Calculated properties

binary-encounter-Bethe (BEB) theory on Hartree-Fock orbitals with an ωB97M-V threshold gives gaseous BH(OtBu) (name: (tert-butoxo)hydridoboron) (remark: this method missed its lab check) a peak electron-impact total ionization cross section (TICS) of 13.8 Å². binary-encounter-Bethe (BEB) theory on G0W0 levels//ωB97X-D3(BJ) gives gaseous TiCl2(NH2) (name: amidodichlorotitanium) (remark: not checked against measurements) a peak electron-impact total ionization cross section (TICS) of 13.3 Å² and a peak position of the electron-impact ionization cross section of 72 eV. binary-encounter-Bethe (BEB) theory on G0W0 levels//ωB97X-D3(BJ) gives gaseous Ru(C2Me2)(CO)4 (name: (2-butyne)tetracarbonylruthenium) (remark: not checked against measurements) a peak electron-impact total ionization cross section (TICS) of 28.8 Å² and a peak position of the electron-impact ionization cross section of 81 eV. binary-encounter-Bethe (BEB) theory on G0W0 levels//ωB97X-D3(BJ) gives gaseous Ti(SH) (name: (sulfanyl)titanium) (remark: not checked against measurements) a peak electron-impact total ionization cross section (TICS) of 10.0 Å² and a peak position of the electron-impact ionization cross section of 58 eV. binary-encounter-Bethe (BEB) theory on G0W0 levels//ωB97X-D3(BJ) gives gaseous AlMe2(SMe) (name: (methanethiolato)dimethylaluminium) (remark: this method missed its lab check) a peak electron-impact total ionization cross section (TICS) of 17.2 Å². binary-encounter-Bethe (BEB) theory on Hartree-Fock orbitals with an ωB97M-V threshold gives gaseous SeH(NHtBu) (name: (tert-butylamido)hydridoselenium) (remark: this method missed its lab check) a peak electron-impact total ionization cross section (TICS) of 17.0 Å². binary-encounter-Bethe (BEB) theory on G0W0 levels//ωB97X-D3(BJ) gives gaseous TePhCl (name: chloro(phenyl)tellurium) (remark: this method missed its lab check) a peak electron-impact total ionization cross section (TICS) of 22.8 Å². binary-encounter-Bethe (BEB) theory on Hartree-Fock orbitals with an ωB97M-V threshold predicts that gaseous AsCl2(NCO) (name: dichloro(isocyanato)arsine) (remark: this method missed its lab check) has a peak electron-impact total ionization cross section (TICS) of 12.8 Å².